First-principles data

Compound; System; Functional; Result
[Ba(NO₃)(H₂O)₈]⁺ cation in water; "distorted capped square antiprismatic, singlet, ligand bound by 1 O; ligand, in any protonation state: nitrate"; ωB97M-V/SMD//B3LYP-D4 with no outer waters; "highest occupied molecular orbital (HOMO) energy -10.259 eV; energy of the lowest unoccupied molecular orbital (which may be diffuse) 0.288 eV; Gibbs energy of solvation in a continuum solvent -381.7 kJ mol⁻¹; dipole moment (origin at the center of mass) 19.30 D"
aqueous [MoO3(C2O4)]²⁻; "distorted trigonal bipyramidal, singlet, ligand bound by 2 carboxyl O; ligand, in any protonation state: oxalate"; ωB97M-V/SMD//B3LYP-D4 with no outer waters; "highest occupied molecular orbital (HOMO) energy -9.903 eV; energy of the lowest unoccupied molecular orbital (which may be diffuse) 0.709 eV; Gibbs energy of solvation in a continuum solvent -780.4 kJ mol⁻¹; dipole moment (origin at the center of mass) 2.77 D"
aqueous [HfCl₂(OH)₂(H₂O)₂] complex; S = 0 state in a distorted octahedral environment; ωB97M-V/SMD//B3LYP-D4 with no outer waters; "highest occupied molecular orbital (HOMO) energy -10.524 eV; energy of the lowest unoccupied molecular orbital (which may be diffuse) 0.527 eV; Gibbs energy of solvation in a continuum solvent -137.3 kJ mol⁻¹; μ 11.31 D"
[Cu(C₂H₇NO)(OH)(H₂O)₂]⁺ cation in water; "square pyramidal, doublet, ligand bound by 1 alcohol OH and 1 amine N, protonated at coordinated alcohol O; ligand, in any protonation state: ethanolamine"; ωB97M-V/SMD//B3LYP-D4 with no outer waters; "highest occupied molecular orbital (HOMO) energy -10.056 eV; energy of the lowest unoccupied molecular orbital (which may be diffuse) -0.379 eV; Gibbs energy of solvation in a continuum solvent -330.1 kJ mol⁻¹; dipole moment (origin at the center of mass) 9.56 D"
aqueous [Mg(H3SiO4)(H2O)5]⁺; "octahedral, singlet, ligand bound by 1 O, protonated at O ×3; ligand, in any protonation state: silicate"; ωB97M-V/SMD//B3LYP-D4 with no outer waters; "highest occupied molecular orbital (HOMO) energy -10.547 eV; energy of the lowest unoccupied molecular orbital (which may be diffuse) 0.391 eV; Gibbs energy of solvation in a continuum solvent -356.4 kJ mol⁻¹; dipole moment (origin at the center of mass) 14.71 D"
[Cu(C₃H₃O₄)(H₂O)₄]⁺ cation in water; "square pyramidal, doublet, ligand bound by 1 carboxyl O, protonated at carboxyl O; ligand, in any protonation state: malonate"; ωB97M-V/SMD//B3LYP-D4 with no outer waters; "highest occupied molecular orbital (HOMO) energy -10.734 eV; energy of the lowest unoccupied molecular orbital (which may be diffuse) -0.989 eV; Gibbs energy of solvation in a continuum solvent -330.5 kJ mol⁻¹; dipole moment (origin at the center of mass) 11.31 D"
aqueous [Sb(SO₄)(OH)(H₂O)₂] complex; "seesaw, singlet, ligand bound by 1 sulfuryl O; ligand, in any protonation state: sulfate"; ωB97M-V/SMD//B3LYP-D4 with no outer waters; "highest occupied molecular orbital (HOMO) energy -10.306 eV; energy of the lowest unoccupied molecular orbital (which may be diffuse) 0.353 eV; Gibbs energy of solvation in a continuum solvent -265.7 kJ mol⁻¹; μ 22.20 D"
[Fe(C₆H₅O₇)(H₂O)₃]⁻(aq); "octahedral, quintet, ligand bound by 1 alcohol OH and 2 carboxyl O, protonated at coordinated alcohol O; ligand, in any protonation state: citrate"; ωB97M-V/SMD//B3LYP-D4 with no outer waters; "highest occupied molecular orbital (HOMO) energy -8.228 eV; energy of the lowest unoccupied molecular orbital (which may be diffuse) 0.619 eV; Gibbs energy of solvation in a continuum solvent -474.4 kJ mol⁻¹; dipole moment (origin at the center of mass) 25.88 D"
[CaCl(H₂O)₆]⁺ cation in water; pentagonal-bipyramidal geometry, singlet state; ωB97M-V/SMD//B3LYP-D4 with no outer waters; "highest occupied molecular orbital (HOMO) energy -9.709 eV; energy of the lowest unoccupied molecular orbital (which may be diffuse) 0.358 eV; Gibbs energy of solvation in a continuum solvent -416.4 kJ mol⁻¹; dipole moment (origin at the center of mass) 16.66 D"
[Ga(HS)(H₂O)₅]2+ (solvent: water); "octahedral, singlet; ligand, in any protonation state: sulfide"; ωB97M-V/SMD//B3LYP-D4 with no outer waters; "highest occupied molecular orbital (HOMO) energy -9.451 eV; energy of the lowest unoccupied molecular orbital (which may be diffuse) 0.111 eV; Gibbs energy of solvation in a continuum solvent -1012.7 kJ mol⁻¹; dipole moment (origin at the center of mass) 15.87 D"
[ScF(H₂O)₅]2+ (solvent: water); singlet with an octahedral ligand arrangement; ωB97M-V/SMD//B3LYP-D4 with no outer waters; "highest occupied molecular orbital (HOMO) energy -12.798 eV; energy of the lowest unoccupied molecular orbital (which may be diffuse) 0.318 eV; Gibbs energy of solvation in a continuum solvent -971.2 kJ mol⁻¹; dipole moment (origin at the center of mass) 12.63 D"
aqueous [HfF(OH)(H2O)5]²⁺; distorted pentagonal bipyramidal, singlet; ωB97M-V/SMD//B3LYP-D4 with no outer waters; "highest occupied molecular orbital (HOMO) energy -11.702 eV; energy of the lowest unoccupied molecular orbital (which may be diffuse) 0.352 eV; Gibbs energy of solvation in a continuum solvent -1024.4 kJ mol⁻¹; dipole moment (origin at the center of mass) 16.42 D"